Computed values

| compound | symmetry | case | functional | substitution energy E_sub [eV] |
|---|---|---|---|---|
| Cd4Zn2S3Te3 | No. 1 | Ag_Cd center (site 3 of 4), 1 out of 8 | DFT-PBEsol | 1.26 |